First-principles data

NaCaCrH6 (F-43m), neutral V_{Cr}, 36-atom cell
functional: PBEsol
remark: doubtful: the result may have an error that comes from the set-up or the analysis
mean outward shift of the defect site's first shell of neighbours: -0.722 Å

Rh2O3(II)-type iron sesquioxide, (100) surface plane, 10.3 Å film
functional: HSE06
largest spin moment on one atom: 4.178 μB

In8Te2Se3S3, two-dimensional crystal
functional: r2SCAN+rVV10
remark: doubtful
ionization potential: 5.70 eV

AgIn2Sn2 (I4mm), (110) surface plane, 11.5 Å film
functional: vdW-DF3-opt2
theoretical band gap: 0.00 eV

In3Ga5As8 (Fmm2), neutral In vacancy (site 1 of 2), 32-atom cell, from the pure elements
functional: HSE06
remark: doubtful: it includes the strain energy of another functional's geometry
formation energy: 3.99 eV

Ba2H3Br (P-3m1), O_{H} (12-fold site), 8.33% O
functional: DD-RSH-CAM
remark: doubtful
theoretical widest gap near the Fermi level: 3.322 eV
net spin moment of the cell: 0.500 μB
largest spin moment on one atom: 0.152 μB

Hf3NbCN2 (Imm2), (010) surface plane, 4.5 Å film
functional: r2SCAN+SOC
work function: 2.93 eV

Ti3MoC3N (Cm)
functional: PBEsol
volume: 9.8 Å³/atom

Pd2Cu5 (C2/m)
functional: PET-OMat-S (machine-learned potential)
elastic Debye temperature: 320.0 K

V7Cr (I4/mmm)
functional: r²SCAN
lattice constant a: 4.182 Å
lattice constant c: 11.87 Å
density: 6.535 g/cm³
mean distance to the nearest neighbour: 2.552 Å
shortest distance between two atoms: 2.545 Å

Ti2W2C3 (C2/m), (001) surface plane, 10.3 Å film
functional: HISS
theoretical band gap: 0.00 eV

VSnS4 (Pmn21), two-dimensional crystal, 2 layers
functional: HISS
magnetic moment: 0.17 μB/atom

Ca4Ga2Al (R-3m)
functional: r²SCAN
density of states within about 0.2 eV of the Fermi level: 0.467 states/eV per atom

ordered YGa0.75Al0.25 (Pmm2), neutral Al_{Y} (next to 2 Al and 5 Ga), 32-atom cell
functional: r2SCAN+SOC
density of states within about 0.4 eV of the Fermi level: 0.661 states/eV per atom

CsZnAs (C2/m), Si_{As}, 1 in 12
functional: r²SCAN
substitution energy: 2.17 eV

HfZrMoZn (P4mm)
functional: r²SCAN
lattice constant a: 3.389 Å
lattice constant c: 6.409 Å
density: 9.725 g/cm³
mean distance to the nearest neighbour: 2.861 Å
shortest distance between two atoms: 2.844 Å

ilmenite-type ZnGeO3 (R-3), Mn substituting for Ge, 1 in 8
functional: r2SCAN+rVV10
substitution energy: -0.65 eV

full-Heusler potassium cesium antimonide, (110) surface plane, 12.1 Å film
functional: LAK
remark: doubtful: it includes the strain energy of another functional's geometry
surface energy: 0.30 J/m2

ScAl2Si (I-4m2)
functional: r2SCAN+D3(BJ)
density of states within about 0.2 eV of the Fermi level: 0.316 states/eV per atom
mean Fermi velocity: 6.776 10⁵ m/s

Sc2Pt4AlSi (Amm2), (010) surface plane, 8.8 Å film
functional: PBEsol
work function: 4.15 eV

γ-nickel, Cr_{Ni}, 1 in 27
functional: r²SCAN
lattice constant a: 3.487 Å
mean distance from the doped site to its 12 nearest neighbours: 2.470 Å
change in volume per atom: 0.951 %

Hf3Nb4C2N5 (P1), P_{N} (site 3 of 5), 1 in 10
functional: GAM
remark: doubtful: it includes the strain energy of another functional's geometry
substitution energy: 2.37 eV

barium monoaluminate (Ama2), neutral V_{Al}, 42-atom cell
functional: PBEsol
net spin moment of the cell: 3 μB
largest spin moment on one atom: 0.567 μB

RuPdO4 (Cmmm), (010) surface, 9.5 Å film
functional: SevenNet-0 (machine-learned potential)
surface energy: 0.57 J/m2

In4GaNAs4 (I-4)
functional: HSE03
theoretical smallest direct gap: 0.215 eV

Hf6In2N (P-3m1), (10-10) surface, 10.8 Å film
functional: PET-OMat-S (machine-learned potential)
surface energy: 1.35 J/m2

rock-salt lead polonide, (001) surface plane, 16.4 Å film
functional: WC
remark: doubtful: it includes the strain energy of another functional's geometry
surface energy: 0.23 J/m2

MgVN2 (R-3m), (11-20) surface plane, 7.2 Å film
functional: SCAN+rVV10
magnetic moment: 0.13 μB/atom

Ca5AuSi2 (Fmmm), Hf substituting for Ca (site 2 of 3), 1 in 20
functional: SevenNet-l3i5 (machine-learned potential)
substitution energy: 0.57 eV

Ga6N2PAs3 (P1)
functional: LDA
density of states within about 0.4 eV of the Fermi level: 0.074 states/eV per atom

Ni5As2 (Ibam), (110) surface plane, 10.3 Å film
functional: r2SCAN+rVV10
surface energy: 1.53 J/m2

InAl2N2As (Cm), neutral N_{As} (next to 3 Al and 1 In), 36-atom cell
functional: r²SCAN
mean outward shift of the defect site's first shell of neighbours: -0.340 Å
largest shift of a host atom: 0.413 Å